| compound | system | theory | remark | Gibbs free energy of reaction at 700 K and 1 bar [kJ mol⁻¹] |
|---|---|---|---|---|
| gas-phase reaction Ru(CO)4(CNMe) → Ru(CO)4 + CNMe | CNMe: methyl isocyanide | ωB97M-V//PBE0-D3(BJ) | this method missed its lab check | 36 |
| gas-phase reaction Sc(SiH3)3 → Sc(SiH3)2 + SiH3 | - | ωB97M-V//PBE0-D3(BJ) | not checked against measurements; unsure, as CCSD(T) disagrees | 97 |